Computed values

We ran PBEsol on the Tb2Mo3Si4(010) surface (space group P21/c, No. 14) (13.7 Å thick layer) and found that its DOS within ~0.2 eV of EF is 1.960 states/eV per atom, its electron spin polarization in an energy window around EF is -72.15 % and its highest spin moment of any atom is 5.980 μB.
We ran LDA on the Hf3Au2CuAl3(10-10) surface (space group P-62m, No. 189) (11.6 Å thick layer) and found that its DOS within ~0.2 eV of EF is 0.660 states/eV per atom.